First-principles data

* Si dangling bond (backed by two Si and one O) with added H near the interface of SiO2 on Si(001) (model 3), 0.8 Å on the silicon side of interface no. 2: HISS (remark: one site in one model; shallow levels aren't counted; a lower structure may be missing) stable charge across the gap of Si 0.00 e
* an O vacancy near the interface of HfO2/SiO2 on Si(110), 1.6 Å into the amorphous SiO2 from interface 2, the first interface of SiO2 with HfO2, at a site bonded to 2 Si: HSE06 (remark: one site in one model; shallow levels aren't counted) stable charge across the gap of Si 0.00 e
* Si DB (back bonds: 2 Si, 1 O) + H near the HfO2/Si(001) interface, d = 0.5 Å into Si, interface 1: upper Si(001)/HfO2: HISS (remark: one site in one model; shallow levels aren't counted; a lower structure may be missing) stable charge across the gap of Si 0.00 e
* Si4O5N2 on (001) silicon, Si dangling bond (backed by three Si, a model of the Pb1 centre) with B in place of the Si near the interface, 1.1 Å on the silicon side of interface no. 2: HSE06 (remark: one site in one model; shallow levels aren't counted) stable charge across the gap of Si 0.00 e